Simulation summary

compound & space group & system & method & result \\
\hline
TaNbGe & No. 69 & [001] axis strained uniaxially by -2% & DFT (PBEsol) & lowest Γ-point phonon frequency excluding acoustic modes (imaginary reported as negative) 77.37 cm^-1 \\
InVO4 & F-43m & - & DFT (PBEsol) & lowest Γ-point phonon frequency excluding acoustic modes (imaginary reported as negative) -52.70 cm^-1 \\
SrSnSeO6 & P312 & - & PET-OMat-S (machine-learned potential) & lowest Γ-point phonon frequency excluding acoustic modes (imaginary reported as negative) 119.9 cm^-1 \\
RhCo$_{2}$Al$_{4}$ & No. 166 & - & SevenNet-l3i5 (machine-learned potential) & lowest Γ-point phonon frequency excluding acoustic modes (imaginary reported as negative) 146.9 cm^-1 \\
Ga$_{2}$AlAs$_{3}$ & No. 156 & - & GFN1-xTB (tight binding) & lowest Γ-point phonon frequency excluding acoustic modes (imaginary reported as negative) 31.38 cm^-1 \\
PbTl$_{2}$Se$_{2}$O$_{8}$ & No. 166 & - & SevenNet-l3i5 (machine-learned potential) & lowest Γ-point phonon frequency excluding acoustic modes (imaginary reported as negative) -40.71 cm^-1 \\
SrAl$_{2}$S$_{2}$Se$_{2}$ & No. 66 & - & PET-MAD-S 1.6+D3(BJ) (machine-learned potential) & lowest Γ-point phonon frequency excluding acoustic modes (imaginary reported as negative) 55.14 cm^-1; isotropic average of the lattice thermal conductivity tensor at 300 K 2.316 W m⁻¹ K⁻¹; isotropic average of the lattice thermal conductivity tensor at 300 K in the absence of isotopic disorder 2.341 W m⁻¹ K⁻¹ \\
Cs$_{2}$KRbAu$_{2}$P$_{2}$ & No. 6 & at a pressure of 2 GPa & DFT (PBEsol) & lowest Γ-point phonon frequency excluding acoustic modes (imaginary reported as negative) 43.57 cm^-1 \\